First-principles data

an O vacancy in amorphous InGaZnO4, 168-atom sample no. 4 by HSE06 (relaxed in HSE06) + transition-state theory with r2SCAN prefactors (remark: a learned potential made the glass; not checked against measurements) → log₁₀(D / cm² s⁻¹) at 100 °C for EF = E_CBM, including trapping at q = 0 -21.3, log₁₀(D / cm² s⁻¹) at 200 °C for EF = E_CBM, including trapping at q = 0 -17.0, log₁₀(D / cm² s⁻¹) at 300 °C for EF = E_CBM, including trapping at q = 0 -14.2, log₁₀(D / cm² s⁻¹) at 400 °C for EF = E_CBM, including trapping at q = 0 -12.3